{"compound": "GdAuCu4", "space_group": "F-43m", "system": "Fe replacing Cu, 1 in 16", "method": "GGA-PBEsol", "electronic DOS in a window of about ±0.4 eV centered on the Fermi energy [states/eV per atom]": 0.556, "spin polarization near the Fermi level [%]": -19.22, "total magnetic moment per cell [Bohr magnetons]": 30.83, "maximum atom-resolved spin moment [Bohr magnetons]": 6.983}